Simulation summary

Co4 adsorbed on the α-cristobalite SiO₂(101) surface with 4.9 Si-H groups per nm² (energetically preferred 3D or upright adsorption geometry) was studied in r²SCAN+rVV10, where its smallest Co-Co separation within the cluster equals 2.23 Å, its shortest distance to a surface H atom equals 1.53 Å, its cluster net charge from Bader analysis equals 0.22 e, its cluster net spin magnetic moment from Hirshfeld analysis equals 6.5 μ_B and its adhesion energy of the cluster to the support, without cluster relaxation energy (positive = attractive) equals 2.43 eV. Within r²SCAN+rVV10, the etch step (*Si)3CH + Cl(g) → (*Si)3C• + HCl(g) (Cl• taking H) on 4H-SiC(000-1), with one H on each top C atom (0.98 nm² cell) (remark: on the hexagonally stacked one of this polytype's two terraces; the gas has taken charge in one state, which semilocal DFT tends to put too low; without the halogen atom's spin-orbit coupling) is found to have a ZPE contribution to the adsorption energy of the unreacted adsorbed state of 0 eV. W migration by the vacancy mechanism in MoP in P-6m2 (on Mo's site, paired with a vacancy of Mo, rich limits set by the pure elements or spontaneous vacancies, ignoring other compounds) was studied in optB86b-vdW on r²SCAN geometries (remark: the same calculation in r2SCAN missed its lab check; a structure wasn't relaxed in its final electronic state; diffusion in real samples may be far faster), where its activation energy for diffusion including vacancy formation in the molybdenum-rich limit equals 6.45 eV and its activation energy for diffusion including vacancy formation in the phosphorus-rich limit equals 5.08 eV. one F atom replacing one O atom in amorphous In-Ga-Zn oxide (In:Ga:Zn atomic ratio 2:1:3) (averaged over sites) was studied in HISS (remark: a learned potential made the glass; not checked against measurements; some of the neutral vacancies are shallow in r2SCAN, and may ionise in a larger cell), where its Fermi level, counted upwards from the conduction band minimum, at which the ion takes two electrons and parts into a neutral O vacancy and a distant ion (charge +1) equals 0.46 eV.